Formula, Symmetry, Functional, Atomic volume [Å³/atom]
B2GeSnZr4, "P-6m2, hexagonal", HSEsol, 18.0
Nb5Cr, Cmmm, r2SCAN, 17.0